With GW (G0W0@r²SCAN), we obtain for SiH8 in I-4m2 a calculated bandgap energy of 11.49 eV.
With vdW-DF2, we obtain for Ni8AuInSn2 in P3m1 (8 GPa) a calculated bandgap energy of 0.00 eV.
With vdW-DF3-opt1, we obtain for SnPtS3Te in P3m1 (uniaxial ε_[11-20] = +1.6%, ε⊥ = 0) a calculated bandgap energy of 0.00 eV.
With rVV10, we obtain for LaVMnP2 in I-4m2 (remark: doubtful) a calculated bandgap energy of 0.00 eV.
With HSE06 hybrid DFT, we obtain for In2Ni3As in R-3m (at the lattice parameters of Mg2Ni3As) a calculated bandgap energy of 0.00 eV.
Calculations on V5Ru4Co in P4/mmm ((001) plane strained biaxially by -1.5%) with PBEsol+DMFT yield a calculated bandgap energy of 0.00 eV.
With HSE06 hybrid DFT, we obtain for CuBi2S3F in P21/m (uniaxial ε_[010] = +2%, ε⊥ = 0) a calculated bandgap energy of 0.72 eV.
With HSE06+D3(BJ), we obtain for C28H20N2O4 in C2/c (3 GPa) a calculated bandgap energy of 1.36 eV.
Calculations on LaNa3Se3 in R-3 with r²SCANh yield a calculated bandgap energy of 3.73 eV.
With HSE06 hybrid DFT, we obtain for FeNiSb in P-62m (remark: not the ground state) a calculated bandgap energy of 0.00 eV.
With revTPSS, we obtain for C7H6FN3O4S2 in P1 ((001) plane strained biaxially by -1.2%) a calculated bandgap energy of 3.61 eV.
Experiment gives unstrained AgGaP2Se6 (α, orthorhombic, Pbca) a band gap of 2.6 eV. Calculations on AgGaP2Se6 in P-31c ((0001) plane strained biaxially by -0.5%) with r²SCANh yield a calculated bandgap energy of 1.51 eV.
With HISS, we obtain for MnWB in P4/mbm (at the lattice parameters of MoWB) a calculated bandgap energy of 0.00 eV.
Calculations on TiRuRhAl in F-43m ((110) biaxial strain, ε∥ = +2.4%, ε⊥ = 0) with HSE06 hybrid DFT (remark: doubtful) yield a calculated bandgap energy of 0.34 eV.
Calculations on ScTi5N6 in C2/m (at 4 GPa) with WC yield a calculated bandgap energy of 0.00 eV.
With DFT (PBEsol), we obtain for Ti4Mn3Fe in I4/mmm ([001] axis strained uniaxially by -0.8%) a calculated bandgap energy of 0.00 eV.
Calculations on SeOCl2 in P21/m with rev-vdW-DF2 (remark: doubtful: it relaxed to a cell whose proportions differ from the given one's by over 8%) yield a calculated bandgap energy of 2.60 eV.
With HSE06+D3, we obtain for C18H12F4 in P-1 ([010] axis strained uniaxially by -1%) a calculated bandgap energy of 2.33 eV.
As measured, MgTiO3 (geikielite, R-3) has a band gap of 3.7 eV. With HSE06 hybrid DFT, we obtain for orthorhombic perovskite MgTiO3 in Pnma a calculated bandgap energy of 4.04 eV.
Calculations on Fe2AlS2 in I4/mmm (at the lattice parameters of Fe2TlS2) with MS-PBEl yield a calculated bandgap energy of 0.00 eV.
With HSE06@PBE, we obtain for CsLuCl2Br2 in R3m a calculated bandgap energy of 5.46 eV.
Calculations on HfVAl2N2 in Amm2 with HSE06 hybrid DFT yield a calculated bandgap energy of 0.00 eV.
With GLLB-SC, we obtain for ordered MgSe0.2Te0.8 in I-4 a calculated bandgap energy of 4.49 eV.
With r2SCAN meta-GGA, we obtain for TaV2C2 in R-3m ((11-20) biaxial strain, ε∥ = +1.6%, ε⊥ = 0) a calculated bandgap energy of 0.00 eV.
Calculations on Nb2TaMo6 in C2/m ([100] axis strained uniaxially by -1.5%) with r²SCAN-L yield a calculated bandgap energy of 0.00 eV.
Calculations on V4ZrS10 in P-3m1 with HSE06 hybrid DFT yield a calculated bandgap energy of 0.00 eV.
Calculations on ordered GaSe0.5S0.5 in R3m ((0001) plane strained biaxially by +2%) with r²SCAN+D4 yield a calculated bandgap energy of 1.32 eV.
Calculations on Ti6CoAu in I4/mmm with r²SCAN+rVV10 yield a calculated bandgap energy of 0.00 eV.
Calculations on CuSnSb2 in I-42d (3 GPa) with HSE06 hybrid DFT yield a calculated bandgap energy of 0.00 eV.
With HSE06 hybrid DFT, we obtain for Ti6GeSb in Pm-3 a calculated bandgap energy of 0.00 eV.
With HSE06 hybrid DFT, we obtain for RbInI4O12 in C2 a calculated bandgap energy of 4.55 eV.
With r2SCAN meta-GGA, we obtain for MgLa2CoO6 in R-3 ([0001] axis strained uniaxially by -0.8%) a calculated bandgap energy of 0.00 eV.